Calculated properties

When As1 Be1 Ni1 (space group F-43m, cubic) is calculated with r2SCAN, the resistivity ρ at 300 K is 18.2 μΩ cm.

When Ge2 Na6 Zn1 (space group C2/m, monoclinic) is calculated with r2SCAN, the formation energy is -0.15 eV per atom.

When Br1 P1 Sn1 (space group P3m1, trigonal) is calculated with r2SCAN+rVV10, the magnetic moment per atom is 0.00 μ_B/atom.

We ran anisotropic Eliashberg theory in PBEsol on O1 Zr3 (space group R-3c, rhombohedral) and found that its anisotropic Eliashberg T_c is 0.0 K.

When Ba2 O9 P2 Te1 (space group P-1, triclinic) is calculated with r2SCAN, the atomic volume is 15.4 Å3/atom.

We ran a learned potential, in random cells that it relaxed and DFT didn't on Cu2 Li2 Si2 Y1 (space group R-3m, rhombohedral) (pair: Cu Li) and found that its ordering energy from a machine-learned potential is 62 meV/atom.

We ran r2SCAN+rVV10 on Ba2 I6 Sr1 (space group Immm, orthorhombic) and found that its ε_s is 8.2.

We ran r2SCAN on Cu2BeSiSe4 (space group Pmn21) and found that its magnetic moment per atom is 0.00 μ_B/atom.

We ran r2SCAN on Cu6 P2 Se1 (space group I4/mmm, tetragonal) and found that its magnetic moment per atom is 0.00 μ_B/atom.

We ran phonons alone in PBEsol, at 300 K on Mo3 Ti1 (space group Fm-3m, cubic) and found that its 300 K mean free path of conduction electrons is 9.8 nm.

When Ca1 Hg1 Pb6 (space group Fm-3m, cubic) is calculated with isotropic Eliashberg theory in PBEsol, the superconducting critical temperature T_c from the isotropic Eliashberg equations is 1.8 K.

When CaZnF4 (space group I41/a) is calculated with r2SCAN, the mass per unit volume is 3.97 g/cm^3, the ΔE vs. competing phases is 13 meV/atom and the atomisation energy per atom is 4.58 eV per atom.

When trirutile-type Li2GeF6 is calculated with r2SCAN (remark: without LO-TO splitting), the highest Γ-point phonon frequency is 670 1/cm.

When Li1 Mg1 Pt1 (space group F-43m, cubic) is calculated with r2SCAN, the bandwidth of hyperbolic dispersion is 0.00 eV, the C* is 11, the lightness index L* is 81, the CIELAB a* is -10, the color coordinate b* is 4 and the smallest eigenvalue of the plasma frequency tensor is 5.58 eV.

We ran r2SCAN on Mo1 S1 Se1 (space group P-6m2, hexagonal) and found that its electron effective mass is 0.64 m_0.

When La2 O4 Sr1 (space group Pnma, orthorhombic) is calculated with r2SCAN, the mass per unit volume is 6.12 g/cm^3, the ΔE vs. competing phases is 43 meV/atom and the atomisation energy per atom is 6.44 eV per atom.

We ran LDA on Cd15 Cu8 Li6 (space group R-3m, rhombohedral) and found that its atomic volume is 15.2 Å3/atom.

When CsCl-type LuPd (space group Pm-3m) is calculated with r2SCAN, the bandwidth of hyperbolic dispersion is 0.00 eV, the C* is 30, the lightness index L* is 80, the CIELAB a* is 11, the color coordinate b* is 28 and the smallest eigenvalue of the plasma frequency tensor is 7.13 eV.

We ran r2SCAN on Ba3Mg (space group Pm-3m) and found that its atomic volume is 51.0 Å3/atom.

We ran the Bethe-Salpeter equation (on r2SCAN's bands) on O8 S3 (space group P1, triclinic) and found that its total oscillator strength density of the lowest-lying bright exciton is 0.11 per nm³, its singlet–triplet exchange splitting of the lowest exciton is 1229.0 meV, its oscillator strength of the first bright exciton along its strongest polarization direction is 0.3 per nm³, its Bethe-Salpeter binding energy E_b of the first singlet exciton is 4.001 eV and its first bright exciton energy above S_1 is 0.000 meV.

When ordered Mg0.25Cd0.75Se (space group P-43m, cubic) is calculated with rev-vdW-DF2, the mass per unit volume is 4.96 g/cm^3 and the ΔE vs. competing phases is 6 meV/atom.

We ran HSE06 on α-LiFeO2-type LiInO2 and found that its atomic volume is 10.9 Å3/atom.

We ran r2SCAN+rVV10 on Bi1 O8 Rb1 W2 (space group C2/c, monoclinic) and found that its pressure derivative of the average refractive index (dn/dP) is 7.05 10⁻³ per GPa, its max. stress optical coefficient (SOC) is 6.73 per TPa, its maximum M_2 (longitudinal acoustic mode) is 11.8 10⁻¹⁵ s³/kg and its highest value of the Brillouin figure n⁷p²/(ρv) is 319.4 10⁻⁹ m² s/kg.

When La2 Mg1 Tl1 (space group Fm-3m, cubic) is calculated with PBEsol, the magnetic moment per atom is 0.00 μ_B/atom.